Computed values

Within PBEsol ΔSCF on r2SCAN+rVV10 geometries, a surface Co atom (bonded to 9 Co, and to F of the adsorbate; level with the adsorbate-free surface's top heavy atom; one of 7 alike) beside the adsorbed product of the step WF6 → WF5* + F* on bare Co(0001) (coverage 1.19 per nm²) (remark: its lab check passed, but had no case like this; the product may have lower forms; about the mean of a spin-split line) is found to have a ΔBE(Co 2p3/2) vs. the substrate peak of -0.20 eV.